Relaxed structures from a DFT study of As substituting for Si at the Σ3 (111)[1-10] symmetric tilt grain boundary in diamond-cubic Si

They can include metastable forms and reference structures, such as a clean host or a free molecule. Learned potentials proposed many of the starting structures, and made any amorphous part.

A periodic cell (AsSi179, charge +1), relaxed in r2SCAN:
180
Lattice="11.549 0 0 5.7745 10.0017 0 0 0 31.4711" pbc="T T T"
Si 3.851 1.111 1.18
Si 7.699 1.112 1.179
Si 11.546 1.111 1.18
Si 5.774 4.446 1.183
Si 9.623 4.446 1.183
Si 13.473 4.448 1.18
Si 7.698 7.779 1.183
Si 11.548 7.78 1.179
Si 15.398 7.78 1.179
Si 1.924 0.004 1.966
Si 5.775 0 1.967
Si 9.622 0 1.967
Si 3.846 3.333 1.966
Si 7.699 3.333 1.968
Si 11.551 3.333 1.966
Si 5.773 6.669 1.968
Si 9.624 6.669 1.968
Si 13.473 6.67 1.967
Si 3.866 3.344 4.325
Si 7.699 3.338 4.322
Si 11.531 3.344 4.325
Si 5.777 6.667 4.322
Si 9.62 6.666 4.322
Si 13.473 6.672 4.32
Si 7.698 9.982 4.325
Si 11.551 10 4.32
Si 15.394 10 4.32
Si 1.924 2.223 5.048
Si 5.78 2.218 5.108
Si 9.617 2.218 5.108
Si 3.847 5.565 5.108
Si 7.698 5.557 5.114
Si 11.55 5.565 5.108
Si 5.766 8.888 5.108
Si 9.631 8.888 5.108
Si 13.473 8.891 5.112
As 1.924 2.223 7.472
Si 5.786 2.237 7.462
Si 9.611 2.237 7.462
Si 3.868 5.561 7.462
Si 7.699 5.557 7.468
Si 11.53 5.561 7.462
Si 5.78 8.873 7.462
Si 9.617 8.873 7.462
Si 13.473 8.891 7.467
Si 3.903 1.081 8.287
Si 7.699 1.105 8.269
Si 11.494 1.081 8.287
Si 5.78 4.449 8.272
Si 9.618 4.449 8.271
Si 13.473 4.508 8.287
Si 7.699 7.773 8.272
Si 11.554 7.783 8.269
Si 15.392 7.783 8.27
Si 3.842 1.116 10.641
Si 7.699 1.115 10.623
Si 11.555 1.116 10.641
Si 5.777 4.448 10.626
Si 9.62 4.448 10.626
Si 13.473 4.438 10.641
Si 7.698 7.775 10.626
Si 11.545 7.778 10.623
Si 15.401 7.778 10.623
Si 3.857 3.339 11.417
Si 7.698 3.335 11.414
Si 11.54 3.339 11.417
Si 5.774 6.668 11.414
Si 9.623 6.668 11.414
Si 13.473 6.673 11.407
Si 7.699 9.994 11.417
Si 11.552 10 11.407
Si 15.394 10 11.407
Si 1.924 0 13.771
Si 5.772 0.002 13.764
Si 9.626 0.002 13.764
Si 3.849 3.334 13.771
Si 7.699 3.335 13.767
Si 11.548 3.335 13.771
Si 5.774 6.668 13.767
Si 9.623 6.668 13.767
Si 13.473 6.666 13.764
Si 13.473 8.891 14.546
Si 1.924 2.223 14.556
Si 5.775 2.223 14.554
Si 9.623 2.223 14.554
Si 3.85 5.558 14.554
Si 7.699 5.557 14.555
Si 11.548 5.558 14.554
Si 5.773 8.89 14.554
Si 9.624 8.89 14.554
Si 1.924 2.223 16.931
Si 5.774 2.223 16.93
Si 9.623 2.223 16.93
Si 3.849 5.557 16.93
Si 7.699 5.557 16.93
Si 11.548 5.557 16.93
Si 5.774 8.891 16.93
Si 9.624 8.891 16.93
Si 13.473 8.891 16.925
Si 1.924 0 17.716
Si 5.774 0 17.715
Si 9.623 0 17.715
Si 3.849 3.335 17.716
Si 7.698 3.334 17.716
Si 11.548 3.334 17.716
Si 5.774 6.668 17.716
Si 9.623 6.668 17.716
Si 13.473 6.669 17.715
Si 1.924 0 20.072
Si 5.775 0 20.071
Si 9.623 0 20.071
Si 3.849 3.334 20.072
Si 7.699 3.334 20.072
Si 11.548 3.334 20.072
Si 5.774 6.668 20.072
Si 9.624 6.668 20.072
Si 13.473 6.669 20.071
Si 3.85 1.111 20.854
Si 7.699 1.111 20.854
Si 11.548 1.112 20.854
Si 5.774 4.446 20.854
Si 9.623 4.446 20.854
Si 13.473 4.446 20.854
Si 7.699 7.779 20.854
Si 11.548 7.779 20.854
Si 15.398 7.78 20.854
Si 3.849 1.112 23.211
Si 7.699 1.112 23.211
Si 11.548 1.111 23.211
Si 5.774 4.446 23.211
Si 9.623 4.446 23.211
Si 13.473 4.446 23.211
Si 7.699 7.779 23.211
Si 11.548 7.78 23.211
Si 15.398 7.779 23.211
Si 1.924 2.223 23.994
Si 5.774 2.223 23.994
Si 9.623 2.223 23.994
Si 3.849 5.557 23.994
Si 7.699 5.557 23.994
Si 11.548 5.557 23.994
Si 5.774 8.891 23.994
Si 9.623 8.891 23.994
Si 13.473 8.891 23.994
Si 1.924 2.223 26.351
Si 5.774 2.223 26.352
Si 9.623 2.223 26.351
Si 3.849 5.557 26.352
Si 7.699 5.557 26.351
Si 11.548 5.557 26.351
Si 5.774 8.891 26.352
Si 9.624 8.891 26.352
Si 13.473 8.891 26.352
Si 1.924 0.001 27.133
Si 5.774 0.001 27.134
Si 9.623 0.001 27.134
Si 3.849 3.334 27.133
Si 7.698 3.335 27.135
Si 11.548 3.334 27.133
Si 5.774 6.668 27.134
Si 9.623 6.668 27.134
Si 13.473 6.668 27.134
Si 1.924 0 29.489
Si 5.774 0 29.489
Si 9.623 0 29.489
Si 3.849 3.334 29.489
Si 7.699 3.334 29.491
Si 11.549 3.334 29.489
Si 5.774 6.668 29.49
Si 9.623 6.668 29.49
Si 13.473 6.668 29.489
Si 3.849 1.112 30.275
Si 7.698 1.111 30.275
Si 11.548 1.112 30.275
Si 5.773 4.445 30.277
Si 9.624 4.445 30.277
Si 13.473 4.445 30.275
Si 7.699 7.78 30.277
Si 11.548 7.779 30.275
Si 15.398 7.779 30.275

A periodic cell (AsSi179, charge +1), relaxed in r2SCAN:
180
Lattice="11.549 0 0 5.7745 10.0017 0 0 0 31.4711" pbc="T T T"
Si 3.849 1.112 1.179
Si 7.699 1.112 1.18
Si 11.547 1.112 1.18
Si 5.774 4.447 1.18
Si 9.623 4.446 1.188
Si 13.472 4.447 1.18
Si 7.698 7.779 1.18
Si 11.548 7.779 1.18
Si 15.398 7.78 1.179
Si 1.924 0.001 1.963
Si 5.774 0.001 1.963
Si 9.623 0 1.967
Si 3.849 3.335 1.964
Si 7.696 3.333 1.971
Si 11.55 3.333 1.971
Si 5.773 6.669 1.967
Si 9.623 6.671 1.971
Si 13.473 6.669 1.967
Si 9.623 0 4.321
Si 3.849 3.343 4.318
Si 7.702 3.337 4.328
Si 11.544 3.337 4.328
Si 5.773 6.668 4.321
Si 9.623 6.664 4.328
Si 13.473 6.668 4.321
Si 7.691 9.998 4.318
Si 11.555 9.998 4.318
Si 1.931 2.219 5.093
Si 5.767 2.219 5.094
Si 9.623 2.22 5.111
Si 3.849 5.561 5.109
Si 7.695 5.559 5.111
Si 11.551 5.559 5.111
Si 5.77 8.889 5.109
Si 9.623 8.899 5.094
Si 13.477 8.889 5.109
Si 1.87 2.255 7.448
Si 5.828 2.254 7.448
Si 9.623 8.829 7.448
Si 9.623 2.231 7.465
Si 3.849 5.563 7.463
Si 7.705 5.553 7.465
Si 11.542 5.554 7.465
Si 5.768 8.888 7.463
Si 13.479 8.887 7.463
As 3.849 1.112 8.263
Si 7.711 1.097 8.273
Si 11.536 1.098 8.273
Si 9.623 4.446 8.268
Si 5.768 4.463 8.273
Si 13.479 4.464 8.273
Si 7.68 7.776 8.273
Si 11.567 7.776 8.273
Si 15.398 7.779 8.266
Si 7.704 1.117 10.626
Si 11.542 1.117 10.626
Si 5.781 4.448 10.626
Si 9.623 4.446 10.623
Si 13.465 4.448 10.626
Si 7.7 7.772 10.627
Si 11.547 7.772 10.627
Si 15.398 7.78 10.621
Si 3.849 1.112 10.686
Si 7.702 3.336 11.414
Si 11.545 3.337 11.415
Si 3.849 3.355 11.41
Si 5.77 6.67 11.413
Si 9.623 6.665 11.414
Si 13.476 6.67 11.413
Si 7.681 9.992 11.41
Si 11.566 9.992 11.41
Si 15.398 9.999 11.413
Si 1.927 0.002 13.769
Si 5.771 0.002 13.769
Si 9.623 0.002 13.766
Si 3.849 3.331 13.769
Si 7.7 3.335 13.768
Si 11.547 3.335 13.768
Si 5.775 6.668 13.766
Si 9.623 6.667 13.768
Si 13.472 6.668 13.766
Si 1.922 2.224 14.555
Si 5.776 2.224 14.555
Si 9.623 2.223 14.555
Si 3.849 5.557 14.552
Si 7.699 5.557 14.555
Si 11.548 5.557 14.555
Si 5.774 8.891 14.552
Si 9.623 8.889 14.555
Si 13.474 8.891 14.552
Si 1.924 2.223 16.931
Si 5.773 2.223 16.93
Si 9.623 2.223 16.931
Si 3.849 5.556 16.929
Si 7.699 5.557 16.931
Si 11.548 5.557 16.931
Si 5.774 8.892 16.929
Si 9.623 8.891 16.931
Si 13.472 8.892 16.929
Si 1.924 0.001 17.717
Si 5.773 0.001 17.717
Si 9.623 0.001 17.715
Si 3.849 3.335 17.717
Si 7.698 3.335 17.717
Si 11.548 3.334 17.717
Si 5.773 6.668 17.715
Si 9.623 6.668 17.717
Si 13.473 6.669 17.715
Si 1.924 0.001 20.072
Si 5.774 0 20.072
Si 9.624 0 20.071
Si 3.849 3.334 20.072
Si 7.698 3.334 20.072
Si 11.548 3.334 20.072
Si 5.774 6.668 20.071
Si 9.623 6.668 20.072
Si 13.474 6.668 20.071
Si 3.849 1.112 20.855
Si 7.699 1.112 20.854
Si 11.548 1.112 20.854
Si 5.774 4.446 20.854
Si 9.623 4.446 20.854
Si 13.473 4.446 20.854
Si 7.698 7.779 20.854
Si 11.548 7.779 20.854
Si 15.398 7.78 20.854
Si 3.849 1.112 23.212
Si 7.699 1.112 23.211
Si 11.548 1.112 23.211
Si 5.774 4.446 23.212
Si 9.623 4.446 23.211
Si 13.473 4.446 23.211
Si 7.698 7.779 23.212
Si 11.548 7.779 23.211
Si 15.398 7.779 23.211
Si 1.924 2.223 23.995
Si 5.774 2.223 23.995
Si 9.623 2.223 23.994
Si 3.849 5.557 23.995
Si 7.699 5.557 23.994
Si 11.548 5.557 23.994
Si 5.774 8.891 23.995
Si 9.623 8.891 23.995
Si 13.473 8.891 23.994
Si 1.924 2.223 26.352
Si 5.774 2.223 26.352
Si 9.623 2.223 26.352
Si 3.849 5.557 26.352
Si 7.699 5.557 26.352
Si 11.548 5.557 26.352
Si 5.774 8.891 26.352
Si 9.623 8.89 26.352
Si 13.473 8.891 26.352
Si 1.924 0.001 27.134
Si 5.774 0.001 27.134
Si 9.623 0.001 27.134
Si 3.849 3.335 27.134
Si 7.699 3.335 27.135
Si 11.548 3.335 27.135
Si 5.774 6.668 27.134
Si 9.623 6.668 27.135
Si 13.473 6.668 27.134
Si 1.924 0 29.489
Si 5.774 0 29.489
Si 9.623 0 29.489
Si 3.849 3.334 29.489
Si 7.699 3.334 29.491
Si 11.548 3.334 29.491
Si 5.774 6.668 29.489
Si 9.623 6.667 29.491
Si 13.473 6.668 29.489
Si 3.849 1.112 30.275
Si 7.698 1.112 30.276
Si 11.548 1.112 30.276
Si 5.774 4.446 30.276
Si 9.623 4.445 30.281
Si 13.473 4.445 30.276
Si 7.699 7.779 30.276
Si 11.548 7.779 30.276
Si 15.398 7.779 30.275

A periodic cell (AsSi179, charge +1), relaxed in r2SCAN:
180
Lattice="11.549 0 0 5.7745 10.0017 0 0 0 31.4711" pbc="T T T"
Si 3.849 1.114 1.187
Si 7.698 1.115 1.187
Si 11.548 1.114 1.187
Si 5.774 4.448 1.187
Si 9.623 4.448 1.187
Si 13.473 4.448 1.187
Si 7.698 7.782 1.187
Si 11.548 7.782 1.187
Si 15.398 7.782 1.187
Si 1.924 0.003 1.973
Si 5.774 0.003 1.973
Si 9.623 0.003 1.973
Si 3.849 3.337 1.972
Si 7.698 3.337 1.974
Si 11.548 3.337 1.973
Si 5.774 6.67 1.974
Si 9.623 6.67 1.974
Si 13.473 6.67 1.973
Si 1.924 0.003 4.327
Si 5.774 0.003 4.328
Si 9.623 0.003 4.328
Si 3.849 3.337 4.327
Si 7.698 3.338 4.33
Si 11.548 3.337 4.327
Si 5.774 6.671 4.329
Si 9.623 6.671 4.329
Si 13.473 6.671 4.328
Si 1.924 2.226 5.109
Si 5.773 2.226 5.11
Si 9.623 2.226 5.11
Si 3.849 5.559 5.11
Si 7.699 5.56 5.115
Si 11.548 5.559 5.11
Si 5.774 8.894 5.11
Si 9.623 8.894 5.11
Si 13.473 8.894 5.11
Si 1.924 2.227 7.466
Si 5.775 2.227 7.467
Si 9.623 2.227 7.467
Si 3.85 5.561 7.467
Si 7.699 5.561 7.475
Si 11.548 5.561 7.467
Si 5.773 8.894 7.467
Si 9.624 8.894 7.467
Si 13.473 8.895 7.467
Si 3.849 1.116 8.248
Si 11.548 1.115 8.248
Si 13.473 4.449 8.248
Si 7.699 1.115 8.25
Si 5.772 4.448 8.255
Si 9.626 4.448 8.254
Si 7.699 7.786 8.254
Si 11.549 7.784 8.25
Si 15.398 7.784 8.25
Si 3.856 1.111 10.605
Si 7.699 1.115 10.606
Si 11.541 1.111 10.604
Si 5.777 4.451 10.614
Si 9.62 4.452 10.614
Si 13.473 4.458 10.605
Si 7.699 7.779 10.614
Si 11.548 7.783 10.606
Si 15.398 7.783 10.606
Si 1.924 0.011 11.38
Si 5.778 0.002 11.394
Si 9.62 0.002 11.394
Si 3.843 3.334 11.38
Si 7.699 3.335 11.397
Si 11.555 3.334 11.38
Si 5.771 6.674 11.397
Si 9.627 6.674 11.397
Si 13.473 6.677 11.394
Si 5.781 0.001 13.746
Si 9.618 0.001 13.746
Si 7.699 3.346 13.75
Si 3.905 3.37 13.733
Si 11.493 3.37 13.733
Si 5.781 6.669 13.75
Si 9.618 6.669 13.75
Si 13.474 6.68 13.746
Si 7.699 9.943 13.734
As 1.924 2.227 14.549
Si 5.787 2.213 14.561
Si 9.611 2.213 14.561
Si 3.843 5.579 14.561
Si 7.699 5.562 14.556
Si 11.556 5.579 14.561
Si 5.755 8.892 14.561
Si 9.643 8.892 14.561
Si 13.474 8.895 14.555
Si 5.781 2.221 16.933
Si 9.617 2.221 16.933
Si 3.848 5.569 16.933
Si 7.699 5.56 16.929
Si 11.55 5.569 16.933
Si 5.765 8.891 16.933
Si 9.633 8.891 16.933
Si 13.473 8.894 16.93
Si 1.924 2.225 16.991
Si 5.778 0.002 17.727
Si 9.62 0.002 17.727
Si 3.866 3.347 17.717
Si 7.699 3.341 17.723
Si 11.531 3.347 17.717
Si 5.777 6.669 17.723
Si 9.621 6.67 17.723
Si 13.473 6.675 17.726
Si 7.699 9.985 17.717
Si 1.925 0.007 20.078
Si 5.776 0.003 20.08
Si 9.622 0.002 20.08
Si 3.847 3.336 20.078
Si 7.699 3.336 20.078
Si 11.552 3.336 20.078
Si 5.773 6.672 20.077
Si 9.625 6.672 20.078
Si 13.474 6.673 20.08
Si 3.851 1.114 20.861
Si 7.699 1.115 20.864
Si 11.547 1.114 20.861
Si 5.775 4.449 20.858
Si 9.624 4.449 20.858
Si 13.474 4.45 20.861
Si 7.699 7.783 20.858
Si 11.549 7.782 20.863
Si 15.399 7.782 20.864
Si 3.849 1.114 23.218
Si 7.699 1.114 23.22
Si 11.549 1.114 23.219
Si 5.772 4.447 23.216
Si 9.625 4.447 23.216
Si 13.473 4.447 23.218
Si 7.699 7.783 23.216
Si 11.549 7.782 23.22
Si 15.398 7.782 23.22
Si 1.924 2.225 24.002
Si 5.774 2.225 24.002
Si 9.624 2.225 24.002
Si 3.849 5.559 24.002
Si 7.699 5.559 23.997
Si 11.548 5.559 24.002
Si 5.774 8.893 24.002
Si 9.623 8.893 24.002
Si 13.473 8.893 24.003
Si 1.924 2.225 26.359
Si 5.774 2.225 26.358
Si 9.624 2.225 26.358
Si 3.849 5.558 26.358
Si 7.699 5.559 26.355
Si 11.548 5.558 26.358
Si 5.774 8.893 26.358
Si 9.623 8.893 26.359
Si 13.473 8.893 26.359
Si 1.924 0.002 27.141
Si 5.774 0.002 27.141
Si 9.623 0.002 27.141
Si 3.849 3.336 27.141
Si 7.698 3.337 27.14
Si 11.548 3.336 27.141
Si 5.774 6.67 27.14
Si 9.623 6.67 27.14
Si 13.473 6.67 27.141
Si 1.924 0.002 29.496
Si 5.774 0.002 29.496
Si 9.623 0.002 29.496
Si 3.849 3.336 29.496
Si 7.699 3.337 29.495
Si 11.548 3.336 29.496
Si 5.774 6.67 29.495
Si 9.623 6.67 29.495
Si 13.473 6.67 29.496
Si 3.849 1.114 30.282
Si 7.699 1.114 30.282
Si 11.548 1.114 30.282
Si 5.774 4.448 30.282
Si 9.623 4.448 30.282
Si 13.473 4.448 30.282
Si 7.698 7.781 30.282
Si 11.548 7.781 30.282
Si 15.398 7.781 30.282

A periodic cell (AsSi179, charge +1), relaxed in r2SCAN:
180
Lattice="11.549 0 0 5.7745 10.0017 0 0 0 31.4711" pbc="T T T"
Si 3.849 1.112 1.188
Si 7.698 1.113 1.188
Si 11.548 1.112 1.188
Si 5.774 4.446 1.189
Si 9.623 4.446 1.188
Si 13.473 4.446 1.188
Si 7.698 7.78 1.188
Si 11.548 7.78 1.188
Si 15.397 7.78 1.188
Si 1.924 0.001 1.973
Si 5.773 0.001 1.974
Si 9.623 0.001 1.974
Si 3.849 3.335 1.974
Si 7.698 3.335 1.977
Si 11.548 3.335 1.974
Si 5.774 6.669 1.974
Si 9.623 6.669 1.974
Si 13.473 6.669 1.973
Si 1.924 0.001 4.328
Si 5.773 0.001 4.329
Si 9.623 0.001 4.329
Si 3.849 3.335 4.329
Si 7.698 3.335 4.334
Si 11.548 3.335 4.329
Si 5.773 6.669 4.329
Si 9.623 6.669 4.329
Si 13.473 6.669 4.328
Si 1.924 2.223 5.111
Si 5.772 2.223 5.113
Si 9.625 2.223 5.113
Si 3.848 5.558 5.11
Si 7.698 5.559 5.113
Si 11.548 5.558 5.11
Si 5.774 8.892 5.11
Si 9.623 8.892 5.11
Si 13.473 8.891 5.11
Si 1.924 2.226 7.468
Si 5.774 2.224 7.471
Si 9.623 2.223 7.471
Si 3.849 5.558 7.467
Si 7.698 5.557 7.471
Si 11.548 5.557 7.467
Si 5.772 8.89 7.468
Si 9.625 8.89 7.468
Si 13.473 8.891 7.467
Si 3.846 1.11 8.251
Si 7.699 1.111 8.252
Si 11.552 1.11 8.251
Si 5.772 4.447 8.252
Si 9.624 4.447 8.252
Si 13.473 4.448 8.251
Si 7.698 7.784 8.251
Si 11.549 7.779 8.251
Si 15.396 7.779 8.251
Si 3.866 1.123 10.613
Si 7.698 1.116 10.608
Si 11.53 1.123 10.613
Si 5.777 4.444 10.607
Si 9.619 4.444 10.608
Si 13.473 4.45 10.607
Si 7.698 7.76 10.613
Si 11.551 7.778 10.607
Si 15.394 7.778 10.607
Si 1.923 0.001 11.334
Si 3.848 3.344 11.395
Si 7.698 3.335 11.4
Si 11.549 3.344 11.395
Si 5.766 6.665 11.395
Si 9.631 6.666 11.395
Si 13.473 6.669 11.399
Si 11.555 9.997 11.395
Si 15.391 9.998 11.395
Si 5.787 0.015 13.747
Si 9.61 0.016 13.747
Si 3.868 3.338 13.747
Si 11.529 3.338 13.747
Si 5.78 6.65 13.747
Si 9.617 6.649 13.747
As 1.924 0 13.755
Si 7.698 3.335 13.753
Si 13.473 6.668 13.752
Si 5.78 2.227 14.561
Si 9.617 2.227 14.561
Si 1.924 2.284 14.573
Si 3.842 5.561 14.56
Si 7.699 5.55 14.561
Si 11.556 5.561 14.56
Si 5.721 8.861 14.573
Si 9.677 8.86 14.573
Si 13.473 8.883 14.56
Si 1.923 2.225 16.946
Si 5.775 2.225 16.934
Si 9.621 2.225 16.934
Si 3.847 5.559 16.934
Si 7.698 5.555 16.934
Si 11.55 5.559 16.934
Si 5.772 8.891 16.947
Si 9.624 8.891 16.947
Si 13.473 8.889 16.935
Si 1.923 0.001 17.722
Si 5.778 0.004 17.724
Si 9.618 0.004 17.724
Si 3.854 3.337 17.724
Si 7.698 3.335 17.725
Si 11.542 3.338 17.724
Si 5.774 6.663 17.724
Si 9.622 6.663 17.724
Si 13.473 6.669 17.726
Si 1.924 0.001 20.081
Si 5.774 0 20.08
Si 9.623 0 20.08
Si 3.848 3.335 20.08
Si 7.698 3.335 20.079
Si 11.549 3.335 20.08
Si 5.773 6.669 20.08
Si 9.624 6.669 20.08
Si 13.473 6.669 20.08
Si 3.849 1.113 20.862
Si 7.698 1.112 20.862
Si 11.547 1.113 20.862
Si 5.774 4.446 20.862
Si 9.623 4.446 20.862
Si 13.473 4.447 20.863
Si 7.698 7.779 20.862
Si 11.548 7.78 20.863
Si 15.397 7.78 20.863
Si 3.848 1.112 23.219
Si 7.698 1.112 23.219
Si 11.549 1.112 23.219
Si 5.773 4.447 23.219
Si 9.623 4.447 23.219
Si 13.473 4.446 23.22
Si 7.698 7.781 23.219
Si 11.548 7.78 23.22
Si 15.398 7.78 23.22
Si 1.924 2.224 24.003
Si 5.773 2.224 24.001
Si 9.623 2.224 24.001
Si 3.848 5.558 24.003
Si 7.698 5.558 24.001
Si 11.548 5.558 24.003
Si 5.773 8.891 24.003
Si 9.623 8.891 24.003
Si 13.473 8.891 24.003
Si 1.924 2.224 26.36
Si 5.773 2.224 26.359
Si 9.623 2.224 26.359
Si 3.849 5.558 26.36
Si 7.698 5.558 26.359
Si 11.548 5.558 26.36
Si 5.773 8.892 26.36
Si 9.623 8.892 26.36
Si 13.473 8.892 26.36
Si 1.924 0.001 27.142
Si 5.773 0.001 27.142
Si 9.623 0.001 27.142
Si 3.849 3.335 27.142
Si 7.698 3.335 27.14
Si 11.548 3.335 27.142
Si 5.773 6.669 27.142
Si 9.623 6.669 27.142
Si 13.473 6.669 27.142
Si 1.924 0.001 29.497
Si 5.774 0.001 29.497
Si 9.623 0.001 29.497
Si 3.849 3.335 29.497
Si 7.698 3.335 29.496
Si 11.548 3.335 29.497
Si 5.774 6.669 29.497
Si 9.623 6.669 29.497
Si 13.473 6.669 29.497
Si 3.849 1.113 30.283
Si 7.698 1.113 30.283
Si 11.548 1.113 30.283
Si 5.774 4.446 30.284
Si 9.623 4.446 30.283
Si 13.473 4.446 30.283
Si 7.698 7.78 30.283
Si 11.548 7.78 30.283
Si 15.398 7.78 30.283
